Simulation summary

[r2SCAN+U+rVV10 shifted to the HSE06 gap] triclinic MgCo5MnO12 (P1): long-wavelength refractive index = 2.58, clamped-ion dielectric permittivity ε(∞) = 6.66, index of refraction at 589 nm = 2.85, long-wavelength birefringence = 0.513, birefringence at a wavelength of 589 nm = 0.660, direct absorption edge (α = 1 μm⁻¹) = 2.63 eV
[r2SCAN shifted to the HSE06 gap] rhombohedral SrSnO3 (strontium tin oxide) (R-3): long-wavelength refractive index = 1.84, clamped-ion dielectric permittivity ε(∞) = 3.40, index of refraction at 589 nm = 1.87, long-wavelength birefringence = 0.031, birefringence at a wavelength of 589 nm = 0.034, Abbe number = 40
[r2SCAN shifted to the HSE06 gap] cubic Sr2RhTaO6 (Fm-3m): long-wavelength refractive index = 2.19, clamped-ion dielectric permittivity ε(∞) = 4.78, index of refraction at 589 nm = 2.25, Abbe number = 27, direct absorption edge (α = 1 μm⁻¹) = 3.87 eV, calculated offset of the absorption onset above the band gap = 0.56 eV
[r2SCAN+rVV10 shifted to the HSE06 gap] rhombohedral Tb7RhBr12 (R-3): long-wavelength refractive index = 3.10, clamped-ion dielectric permittivity ε(∞) = 9.62, index of refraction at 589 nm = 2.06, long-wavelength birefringence = 0.726, birefringence at a wavelength of 589 nm = 0.345, direct absorption edge (α = 1 μm⁻¹) = 0.48 eV
[r2SCAN+rVV10 shifted to the HSE06 gap] trigonal NaLiPuCl6 (P-31c): long-wavelength refractive index = 1.78, clamped-ion dielectric permittivity ε(∞) = 3.17, index of refraction at 589 nm = 1.82, long-wavelength birefringence = 0.057, birefringence at a wavelength of 589 nm = 0.072, Abbe number = 20
[r2SCAN+U shifted to the HSE06 gap] monoclinic Ni2Pd3O8 (C2/m): long-wavelength refractive index = 2.79, clamped-ion dielectric permittivity ε(∞) = 7.80, index of refraction at 589 nm = 3.10, long-wavelength birefringence = 0.185, birefringence at a wavelength of 589 nm = 0.237, direct absorption edge (α = 1 μm⁻¹) = 2.54 eV
[r2SCAN+rVV10 shifted to the HSE06 gap] Bi3CrSe6 (P21/m): long-wavelength refractive index = 3.70, clamped-ion dielectric permittivity ε(∞) = 13.7, index of refraction at 589 nm = 4.47, long-wavelength birefringence = 0.269, birefringence at a wavelength of 589 nm = 0.377, direct absorption edge (α = 1 μm⁻¹) = 1.30 eV
[r2SCAN+rVV10 shifted to the HSE06 gap] trigonal FrIn3Cl8 (P-3m1): long-wavelength refractive index = 1.65, clamped-ion dielectric permittivity ε(∞) = 2.73, index of refraction at 589 nm = 1.70, long-wavelength birefringence = 0.056, birefringence at a wavelength of 589 nm = 0.070, Abbe number = 18